HSE06 hybrid DFT run on Li2Ba2ThS5 [C2/m] finished: computed least direct gap = 2.93 eV, computed band gap with spin-orbit coupling = 2.65 eV, computed least direct gap with spin-orbit coupling = 2.93 eV
HSE06 hybrid DFT run on NaAlTi3O8 [Cm] finished: computed least direct gap = 4.44 eV, computed band gap with spin-orbit coupling = 4.27 eV
HSE06 hybrid DFT run on C13H10ClNO2 [P-1] finished: computed least direct gap = 3.02 eV, computed band gap with spin-orbit coupling = 2.94 eV
HSE06 hybrid DFT run on quadruple perovskite YCu3Fe4O12 [Im-3] finished: computed least direct gap = 2.07 eV
HSE06 hybrid DFT run on NaPdIO6 [P312] finished: computed least direct gap = 3.45 eV, computed band gap with spin-orbit coupling = 3.29 eV, computed least direct gap with spin-orbit coupling = 3.39 eV
HSE06 hybrid DFT run on Cs2SnW3O12 [C2] finished: computed least direct gap = 4.46 eV, computed band gap with spin-orbit coupling = 4.34 eV, computed least direct gap with spin-orbit coupling = 4.37 eV
HSE06 hybrid DFT run on BaIn2ZrF8 [P2/m] finished: computed least direct gap = 3.17 eV, computed band gap with spin-orbit coupling = 3.06 eV
HSE06 hybrid DFT run on Ba3Co(CN)3 [P6_3/m] finished: computed least direct gap = 1.75 eV, computed band gap with spin-orbit coupling = 1.18 eV